Si(110) (rest of the surface covered with H), reaction Si2H5* + H* → SiH2* + SiH4(g) (elimination from an adsorbed fragment; the group's SiH3 leaves with the other site's H, and its Si atom bonds to that site) at two bonded surface atoms (Ge-Si2H5 and Ge-H), simulation box cross-sectional area: 1.25 nm2 by transition-state theory on rev-vdW-DF2//r²SCAN+rVV10 (remark: not checked against measurements; a lower path may exist) -> log10 of the rate constant of crossing the barrier in s⁻¹ (400 °C) -3.5, log10 of the rate constant of crossing the barrier in s⁻¹ (600 °C) 0.5, log10 of the rate constant of crossing the barrier in s⁻¹ (800 °C) 3.1, log10 of the rate constant of crossing the barrier in s⁻¹ (1000 °C) 4.8
α-cristobalite SiO2(101) with 4.9 single silanols per nm², reaction O-H* + TaCl5 → O-TaCl4* + HCl (first ligand exchange), 1.63 nm² cell by transition-state theory on HSE06-D3(BJ)//r²SCAN+rVV10 (remark: r2SCAN+rVV10 missed its lab check on barriers; the products lie above the transition state) -> log10 of the rate constant of crossing the barrier in s⁻¹ (from the adsorbed state, 100 °C) 6.4, log10 of the rate constant of crossing the barrier in s⁻¹ (from the adsorbed state, 200 °C) 7.7, log10 of the rate constant of crossing the barrier in s⁻¹ (from the adsorbed state, 300 °C) 8.5, log10 of the rate constant of crossing the barrier in s⁻¹ (from the adsorbed state, 400 °C) 9.1
Si(001)-2x1:H, reaction H* + H* → H2(g) (recombinative desorption) with one atom from each of two neighbouring top atoms that aren't dimerised (SiH-H and SiH-H), slab model with a 2.36 nm² lateral cell by transition-state theory on HSE06-D3(BJ)//r²SCAN+rVV10 (remark: r2SCAN+rVV10 missed its lab check on barriers; a lower path may exist) -> log10 of the rate constant of crossing the barrier in s⁻¹ (400 °C) -6.0, log10 of the rate constant of crossing the barrier in s⁻¹ (600 °C) -1.5, log10 of the rate constant of crossing the barrier in s⁻¹ (800 °C) 1.3, log10 of the rate constant of crossing the barrier in s⁻¹ (1000 °C) 3.2
YF3(010), ligand transfer F* + BCl3 → Cl* + BFCl2, which hands Cl to a top Y atom (originally bonded to 8 F), 1.66 nm² cell by transition-state theory on r²SCAN+rVV10 (remark: this method missed its lab check on barriers; a lower path may exist; the products lie above the transition state; the saddle may be that of another motion) -> log10 of the rate constant of crossing the barrier in s⁻¹ (from the adsorbed state, 150 °C) 9.3, log10 of the rate constant of crossing the barrier in s⁻¹ (from the adsorbed state, 250 °C) 9.9, log10 of the rate constant of crossing the barrier in s⁻¹ (from the adsorbed state, 350 °C) 10.3
clean a-HfO2, etch step *OH + *OH → *O + H2O(g) (H2O forming from OH and a neighbouring OH; once the site has reacted with 2 HBr), periodic surface cell, 1.19 nm² in area by transition-state theory on rev-vdW-DF2//r²SCAN+rVV10 (remark: not checked against measurements; one patch of a glass that a learned potential made; the initial surface may have a lower form; the products lie above the transition state) -> log10 of the rate constant of crossing the barrier in s⁻¹ (25 °C) -5.8, log10 of the rate constant of crossing the barrier in s⁻¹ (250 °C) 2.3, log10 of the rate constant of crossing the barrier in s⁻¹ (600 °C) 6.6
β-Si3N4(0001) with 6.0 NH2 and 6.0 NH per nm², reaction N-H* + N-SiH2Cl* → (N)2SiH2* + HCl (later ligand exchange; following N-H* + SiH2Cl2 → N-SiH2Cl* + HCl; the grafted Si is bonded to one NH of the surface), 1.50 nm² cell by transition-state theory on HSE06-D3(BJ)//r²SCAN+rVV10 (remark: r2SCAN+rVV10 missed its lab check on barriers; may be largely strain; the products lie above the transition state) -> log10 of the rate constant of crossing the barrier in s⁻¹ (100 °C) -12.2, log10 of the rate constant of crossing the barrier in s⁻¹ (200 °C) -7.1, log10 of the rate constant of crossing the barrier in s⁻¹ (300 °C) -3.8, log10 of the rate constant of crossing the barrier in s⁻¹ (400 °C) -1.5
otherwise H-passivated 4H-SiC(000-1) surface with bilayer-high steps, reaction SiH2Cl* + H* → SiH2* + HCl(g) (elimination from an adsorbed fragment; the group's Cl leaves with the other site's H, and its Si atom bonds to that site) at two neighbouring atoms of a step's edge (Si-SiH2Cl and Si-H), slab model with a 2.62 nm² lateral cell by transition-state theory on ωB97M-V//r²SCAN+rVV10 (remark: not checked against measurements) -> log10 of the rate constant of crossing the barrier in s⁻¹ (1100 °C) 3.0, log10 of the rate constant of crossing the barrier in s⁻¹ (1350 °C) 4.6, log10 of the rate constant of crossing the barrier in s⁻¹ (1600 °C) 5.8
clean InP (110), reaction Zn (adatom) + In (top layer) → Zn (top layer) + In (adatom) (an adatom's exchange into the top layer), slab model with a 1.47 nm² lateral cell by transition-state theory on RPBE//r²SCAN+rVV10 (remark: not checked against measurements) -> log10 of the rate constant of crossing the barrier in s⁻¹ (400 °C) 4.6, log10 of the rate constant of crossing the barrier in s⁻¹ (550 °C) 6.1, log10 of the rate constant of crossing the barrier in s⁻¹ (700 °C) 7.2
hydroxylated α-Al2O3(0001), with 15.3 bridging OH per nm², reaction (O)2Al(OiPr)* + H2O → (O)2Al(OH)* + iPrOH (co-reactant's ligand exchange; following O-H* + AlMe2(OiPr) → O-AlMe(OiPr)* + CH4 and then O-H* + O-AlMe(OiPr)* → (O)2Al(OiPr)* + CH4; the grafted Al is bonded to one Al, two O and one OH of the surface), 1.37 nm² cell by transition-state theory on r²SCAN+rVV10 (remark: this method missed its lab check on barriers; the products lie above the transition state) -> log10 of the rate constant of crossing the barrier in s⁻¹ (from the adsorbed state, 300 °C) 8.6, log10 of the rate constant of crossing the barrier in s⁻¹ (from the adsorbed state, 400 °C) 9.3
Mo(110) with 0.9 F per nm² on its terrace, etch step *MoO2F + *F → MoO2F2(g) (the Mo is an adatom, and takes F from the terrace), 1.12 nm² cell by transition-state theory on RPBE//r²SCAN+rVV10 (remark: not checked against measurements; the products lie above the transition state) -> log10 of the rate constant of crossing the barrier in s⁻¹ (25 °C) 1.9, log10 of the rate constant of crossing the barrier in s⁻¹ (250 °C) 6.4, log10 of the rate constant of crossing the barrier in s⁻¹ (600 °C) 8.8
hydroxylated monoclinic ZrO2(-111) surface with a bridging OH density of 4.5 nm⁻², reaction O-Zr(NMe2)3* → O-Zr(NMe2)(NMeCH2)* + HNMe2 (hydrogen transfer between ligands; following O-H* + Zr(NMe2)4 → O-Zr(NMe2)3* + HNMe2; the grafted Zr is bonded to two O of the surface), slab model with a 1.33 nm² lateral cell by transition-state theory on HSE06-D3(BJ)//r²SCAN+rVV10 (remark: not checked against measurements; the products lie above the transition state) -> log10 of the rate constant of crossing the barrier in s⁻¹ (100 °C) -7.4, log10 of the rate constant of crossing the barrier in s⁻¹ (200 °C) -3.2, log10 of the rate constant of crossing the barrier in s⁻¹ (300 °C) -0.4, log10 of the rate constant of crossing the barrier in s⁻¹ (400 °C) 1.5
anatase TiO2(101) fluorinated to 10.3 F per nm², ligand transfer F* + Si(CH3)4 → CH3* + SiF(CH3)3, which hands CH3 to a top Ti atom (originally bonded to 4 O and 2 F), periodic surface cell, 1.16 nm² in area by transition-state theory on r²SCAN+rVV10 (remark: this method missed its lab check on barriers) -> log10 of the rate constant of crossing the barrier in s⁻¹ (from the adsorbed state, 150 °C) -11.8, log10 of the rate constant of crossing the barrier in s⁻¹ (from the adsorbed state, 250 °C) -7.3, log10 of the rate constant of crossing the barrier in s⁻¹ (from the adsorbed state, 350 °C) -4.2